Simulation summary

amorphous-phase InGaZnO4, O atom (bonded to 2 In and 1 Ga; 3.59 Å from the defect) at interstitial H (charge -1; as a hydroxyl; nearest metals Zn at 2.3 Å, Zn at 2.5 Å, Ga at 2.6 Å, Zn at 2.6 Å and Ga at 2.7 Å) by LAK on r²SCAN geometries (remark: such values missed their lab check; a learned potential made the glass; metals trap two of the electrons, and in HSE06 such forms are almost never as stable as charge +1) → oxygen-17 quadrupolar coupling C_Q 4.76 MHz